Calculations on Ga substituting for Si (GaSi) (site 2 of 5) in SnSi₅ (space group No. 36) (1 in 30) with DFT-r2SCAN yield a lattice constant a of 3.907 Å, a lattice constant b of 11.21 Å, a lattice constant c of 13.01 Å, a mean distance from the doped site to its 4 nearest neighbours of 2.430 Å and a change in volume per atom of 0.098 %.
Calculations on Cd7Se2Te5 (space group R3m) with DFT-r2SCAN yield a lattice constant a of 4.554 Å and a lattice constant c of 78.00 Å.
With DFT-r2SCAN, we obtain for VWCr₂ (space group No. 225) a lattice constant a of 5.915 Å, a density of 10.87 g/cm³, a mean distance to the nearest neighbour of 2.561 Å and a shortest distance between two atoms of 2.561 Å.
With DFT-r2SCAN, we obtain for Mo substituting for Mn in MnGaAl (space group Amm2) (1 in 12) a lattice constant a of 4.329 Å, a lattice constant b of 5.292 Å, a lattice constant c of 8.656 Å, a mean distance from the doped site to its 10 nearest neighbours of 2.602 Å and a change in volume per atom of 1.771 %.
With DFT-r2SCAN, we obtain for NbMo3C2N2 (space group P-6m2) a lattice constant a of 2.909 Å and a lattice constant c of 11.37 Å.
Calculations on In₃Al₃P₂As₄ (space group No. 156) with DFT-r2SCAN yield a lattice constant a of 4.111 Å and a lattice constant c of 20.25 Å.
Calculations on Ir substituting for Co (IrCo) in Zr₅CoSb₃ (space group No. 193) (1 in 4) with DFT-r2SCAN yield a lattice constant a of 8.649 Å, a lattice constant c of 5.792 Å, a mean distance from the doped site to its 8 nearest neighbours of 2.727 Å and a change in volume per atom of 0.856 %.
Calculations on Nb₂Ru₃Sn₂ (space group No. 160) with DFT-r2SCAN yield a lattice constant a of 4.443 Å and a lattice constant c of 21.56 Å.
With DFT-r2SCAN, we obtain for Ga substituting for In (GaIn) in Cs₂InCl₅ (space group No. 107) (1 in 4) a lattice constant a of 7.669 Å, a lattice constant c of 9.761 Å, a mean distance from the doped site to its 5 nearest neighbours of 2.310 Å and a change in volume per atom of -1.412 %.
With DFT-PBEsol, we obtain for Te substituting for Se (TeSe) in Co₂AuSe₄ (space group No. 141) (1 in 16) a lattice constant a of 7.168 Å, a lattice constant c of 10.13 Å, a mean distance from the doped site to its 4 nearest neighbours of 2.517 Å and a change in volume per atom of 1.385 %.
With DFT-r2SCAN, we obtain for Ga substituting for Pt (GaPt) (site 2 of 5) in Pt₅Cu₇ (space group No. 156) (6.67% Ga) a lattice constant a of 2.687 Å, a lattice constant c of 25.52 Å, a mean distance from the doped site to its 12 nearest neighbours of 2.662 Å and a change in volume per atom of -0.226 %.
With DFT-r2SCAN, we obtain for Mn substituting for Ti (site 2 of 2) in Ti8GaC4 (space group C2/m) (1 in 16) a lattice constant a of 14.79 Å, a lattice constant b of 3.087 Å, a lattice constant c of 10.53 Å, a mean distance from the doped site to its 3 nearest neighbours of 1.934 Å and a change in volume per atom of -1.839 %.
Calculations on Sb substituting for Ge (SbGe) in TiIrGe (space group No. 190) (1 in 12) with DFT-r2SCAN yield a lattice constant a of 6.880 Å, a lattice constant c of 6.878 Å, a mean distance from the doped site to its 4 nearest neighbours of 2.630 Å and a change in volume per atom of 1.246 %.
Calculations on CsSiTe3 (space group Cc) with DFT-r2SCAN yield a lattice constant a of 8.575 Å, a lattice constant b of 14.15 Å and a lattice constant c of 13.59 Å.
Calculations on Ti₈Al₄C₃N (space group No. 10) with DFT-r2SCAN yield a lattice constant a of 5.267 Å, a lattice constant b of 3.042 Å and a lattice constant c of 13.64 Å.
Calculations on a film, in (100) orientation, of V₅Mo₂ (about 9 Å thick ({332} on the underlying cubic axes)) with DFT-PBEsol yield a lattice constant a of 4.200 Å, a lattice constant b of 5.055 Å, a mean distance to the nearest neighbour of 2.483 Å and a height between the outermost atoms of 7.789 Å.
With DFT-PBEsol, we obtain for Ce substituting for Ta in alpha-Ta2C (space group P-3m1) (1 in 18) a lattice constant a of 3.120 Å, a lattice constant c of 4.951 Å, a mean distance from the doped site to its 3 nearest neighbours of 2.370 Å and a change in volume per atom of 2.269 %.
Calculations on Nb substituting for Zr (NbZr) in cubic Laves phase ZrMo₂ (1 in 8) with DFT-r2SCAN yield a lattice constant a of 7.578 Å, a mean distance from the doped site to its 16 nearest neighbours of 3.163 Å and a change in volume per atom of -0.736 %.
With DFT-PBEsol, we obtain for Ba₂ZrFeO₆ (space group No. 225) a lattice constant a of 7.980 Å.
With DFT-r2SCAN, we obtain for BaAgBiS₃ (space group No. 11) a lattice constant a of 8.555 Å, a lattice constant b of 4.174 Å and a lattice constant c of 9.200 Å.
With DFT-r2SCAN, we obtain for Bi substituting for Fe in FeNiSnO4 (space group Imma) (1 in 4) a lattice constant a of 6.012 Å, a lattice constant b of 6.333 Å, a lattice constant c of 8.882 Å, a mean distance from the doped site to its 4 nearest neighbours of 2.250 Å and a change in volume per atom of 5.115 %.
With DFT-r2SCAN, we obtain for Pt substituting for Fe (PtFe) (site 3 of 4) in Mg₃NbFe₈ (space group No. 8) (1 in 24) a lattice constant a of 8.604 Å, a lattice constant b of 4.922 Å, a lattice constant c of 8.510 Å, a mean distance from the doped site to its 6 nearest neighbours of 2.550 Å and a change in volume per atom of 1.269 %.
Calculations on LiAgAl₂S₄ (space group No. 82) with DFT-r2SCAN yield a lattice constant a of 5.652 Å and a lattice constant c of 10.28 Å.
With r2SCAN+rVV10, we obtain for W₄Se₃Te₅ (space group No. 8) a lattice constant a of 28.55 Å, a lattice constant b of 3.454 Å, a lattice constant c of 5.977 Å, a density of 9.258 g/cm³, a mean distance to the nearest neighbour of 2.614 Å and a β of the conventional cell of 101.5 °.
Calculations on In substituting for Mg (InMg) in Li₂Mg₂BiAs (space group No. 115) (1 in 8) with DFT-r2SCAN yield a lattice constant a of 4.585 Å, a lattice constant c of 6.549 Å, a mean distance from the doped site to its 10 nearest neighbours of 3.109 Å and a change in volume per atom of 2.100 %.
Calculations on FeNi₆Ga (space group No. 123) with DFT-PBEsol yield a lattice constant a of 3.514 Å, a lattice constant c of 6.978 Å, a density of 9.205 g/cm³, a mean distance to the nearest neighbour of 2.458 Å and a mean distance from Ga to its 12 nearest neighbours of 2.498 Å.
With DFT-r2SCAN, we obtain for Hg substituting for In (HgIn) (next to 3 As and 1 P) in In₄GaP₂As₃ (space group No. 5) (1 in 12) a lattice constant a of 13.22 Å, a lattice constant b of 5.912 Å, a lattice constant c of 9.398 Å, a mean distance from the doped site to its 4 nearest neighbours of 2.612 Å and a change in volume per atom of -0.151 %.
With DFT-HSE06, we obtain for Fe substituting for Ca (Fe_Ca) in CaV₂O₅ (space group No. 59) (1 in 4) (remark: not the ground state) a lattice constant a of 3.552 Å, a lattice constant b of 11.35 Å, a lattice constant c of 5.013 Å, a mean distance from the doped site to its 8 nearest neighbours of 2.445 Å and a change in volume per atom of -0.538 %.
Calculations on V₅Mn₆Ga (space group No. 12) with DFT-r2SCAN (remark: doubtful) yield a lattice constant a of 7.316 Å, a lattice constant b of 12.70 Å and a lattice constant c of 4.234 Å.
Calculations on Si substituting for As (SiAs) in zircon-type scandium arsenate (space group No. 141) (25% Si) with DFT-r2SCAN yield a lattice constant a of 6.726 Å, a lattice constant c of 6.109 Å, a mean distance from the doped site to its 4 nearest neighbours of 1.629 Å and a change in volume per atom of -1.079 %.
Calculations on CaRhP (space group No. 198) with DFT-r2SCAN yield a lattice constant a of 6.167 Å.
With DFT-r2SCAN, we obtain for Fe substituting for Cr (Fe_Cr) in VCr₄Al (space group No. 216) (1 in 16) a lattice constant a of 6.662 Å, a mean distance from the doped site to its 6 nearest neighbours of 2.360 Å and a change in volume per atom of -0.605 %.